Relaxed structures from a DFT study of vanadium (V, which isn't a vacancy) on Si's site next to interstitial H in SiC (P63mc); 4H polytype, on the quasi-cubic site of Si

They can include metastable forms, forms that only their symmetry keeps from distorting, and reference structures, such as a clean host or a free molecule. Many lattices were held, and may come from another functional. Learned potentials proposed many of the starting structures, and made any amorphous part.

A supercell with the defect (80 C, 1 H, 79 Si and 1 V atoms, charge +1, net moment 1 μB), relaxed in HSE06:
161
Lattice="-6.1558 10.6622 0 7.6948 -2.6655 -10.0772 -12.3116 -5.3311 0" pbc="T T T"
Si -7.697 -2.658 -10.075
Si -7.703 2.65 -10.076
Si -4.619 2.659 -10.076
Si -3.045 5.308 -10.073
Si 3.076 5.326 -10.076
H 1.814 -2.516 -9.092
C -6.158 -5.332 -8.189
C -3.08 -5.331 -8.195
C -7.696 -2.661 -8.182
C -4.62 -2.664 -8.183
C -1.54 -2.664 -8.2
C 4.615 -2.666 -8.187
C -9.234 -0.002 -8.182
C -6.157 0 -8.183
C -3.08 -0.002 -8.185
C 0.003 -0.001 -8.19
C 3.076 -0.001 -8.189
C -10.772 2.666 -8.189
C -7.694 2.662 -8.183
C -4.619 2.665 -8.184
C -1.539 2.666 -8.189
C 1.536 2.664 -8.193
C -6.156 5.33 -8.2
C -3.077 5.334 -8.19
C -0.002 5.332 -8.191
C 1.557 -2.657 -8.037
Si -4.619 -6.22 -7.561
Si -6.159 -3.557 -7.561
Si -3.081 -3.556 -7.567
Si -0.017 -3.563 -7.564
Si -7.693 -0.886 -7.553
Si -4.623 -0.887 -7.554
Si -1.538 -0.889 -7.563
Si 4.616 -0.888 -7.556
Si -9.238 1.776 -7.56
Si -6.157 1.771 -7.553
Si -3.077 1.777 -7.561
Si -0.003 1.78 -7.559
Si 3.075 1.779 -7.563
Si -7.699 4.442 -7.566
Si -4.617 4.443 -7.563
Si -1.537 4.439 -7.558
Si 1.534 4.44 -7.563
Si 0.003 7.108 -7.559
Si 1.54 -0.855 -7.515
Si -3.046 7.093 -7.512
C -7.698 -6.221 -5.659
C -9.242 -3.557 -5.669
C -6.158 -3.557 -5.665
C -3.072 -3.555 -5.675
C -10.782 -0.893 -5.67
C -1.534 -0.891 -5.671
C -12.313 1.777 -5.663
C -9.237 1.778 -5.666
C -3.078 1.778 -5.668
C -0.005 1.775 -5.664
C -10.774 4.443 -5.665
C -1.543 4.442 -5.664
C -7.694 4.45 -5.676
C -4.618 4.451 -5.672
C -6.154 7.11 -5.67
C -7.693 -0.886 -5.64
C -4.624 -0.886 -5.642
C 1.537 -0.878 -5.638
C -6.157 1.772 -5.642
C -3.068 7.103 -5.635
Si -7.704 -2.676 -5.058
Si -4.609 -2.676 -5.061
Si -9.251 0 -5.057
Si -3.065 0.001 -5.055
Si -7.702 2.68 -5.061
Si -4.611 2.679 -5.057
Si -9.232 -5.329 -5.031
Si -6.156 -5.334 -5.041
Si -1.535 -2.665 -5.045
Si -6.158 0.001 -5.019
Si -0.002 0.004 -5.031
Si -13.844 2.667 -5.028
Si -10.775 2.668 -5.041
Si -1.54 2.667 -5.04
Si 1.533 2.664 -5.044
Si -9.233 5.332 -5.048
Si -6.155 5.336 -5.045
Si -3.076 5.329 -5.03
Si -0.005 5.332 -5.043
Si -4.615 7.998 -5.033
C -10.778 -2.669 -3.153
C -7.718 -2.689 -3.171
C -4.595 -2.686 -3.174
C -12.323 -0.002 -3.152
C -9.266 -0.008 -3.173
C -3.052 -0.007 -3.174
C -7.702 2.695 -3.179
C -4.611 2.693 -3.176
C -9.231 5.333 -3.158
C -6.156 5.334 -3.156
C -7.692 7.996 -3.155
C -9.237 -5.338 -3.146
C 0.002 -0.001 -3.146
C -13.849 2.667 -3.142
C -10.775 2.666 -3.149
C -1.541 2.665 -3.149
C -12.312 5.329 -3.148
C -3.079 5.334 -3.145
C -4.619 7.994 -3.147
C -6.158 0.003 -3.015
Si -6.156 -1.9 -2.585
Si -7.804 0.954 -2.571
Si -4.514 0.951 -2.553
Si -7.703 -4.466 -2.517
Si -10.771 -4.446 -2.518
Si -12.315 -1.776 -2.52
Si -9.246 -1.782 -2.529
Si -3.067 -1.778 -2.528
Si -13.855 0.891 -2.516
Si -10.797 0.89 -2.521
Si -1.523 0.891 -2.516
Si -15.392 3.549 -2.516
Si -12.313 3.553 -2.515
Si -9.243 3.567 -2.522
Si -6.154 3.563 -2.529
Si -3.07 3.568 -2.516
Si -10.765 6.203 -2.521
Si -7.693 6.221 -2.523
Si -4.618 6.221 -2.518
Si -6.153 8.884 -2.518
V -6.204 -0.058 -0.825
C -6.157 -1.938 -0.677
C -7.825 0.965 -0.692
C -4.508 0.953 -0.693
C -10.769 -4.446 -0.622
C -12.316 -1.776 -0.624
C -9.238 -1.778 -0.634
C -13.856 0.892 -0.62
C -10.796 0.886 -0.625
C -1.525 0.887 -0.621
C -15.393 3.546 -0.62
C -12.313 3.553 -0.619
C -9.241 3.564 -0.625
C -6.155 3.557 -0.633
C -3.074 3.569 -0.619
C -13.862 6.198 -0.624
C -10.766 6.205 -0.624
C -7.694 6.22 -0.627
C -4.619 6.22 -0.622
C -9.229 8.886 -0.631
C -6.153 8.884 -0.622
Si -10.783 -2.671 -0.006
Si -7.73 -2.7 -0.002
Si -12.328 -0.001 0
Si -9.269 -0.004 -0.005
Si -3.063 0 0
Si -13.853 2.664 0
Si -10.778 2.664 0
Si -7.697 2.692 0.001
Si -4.612 2.681 -0.002
Si -1.542 2.664 -0.002
Si -18.461 5.328 -0.001
Si -9.229 5.331 0
Si -6.157 5.334 -0.005
Si -7.689 7.995 -0.004
